Calculated properties

one-shot HSE06 on r²SCAN+rVV10 orbitals and geometries predicts that a freestanding (011)-oriented ZrO2 thin film 8 cation layers thick, cut from the ferroelectric orthorhombic Pca2_1 phase (polar axis: c, cell: 1x2 (76 Å²), adsorbates: OH⁻ (positive face) and H⁺ (negative face), pairs per cell: 1) (remark: not checked against measurements; the bare film is only metastable; sensitive to the arrangement of H) has an ionisation energy change ΔIE from the bare film (bulk band-edge reference, two-face average) of 0.49 eV.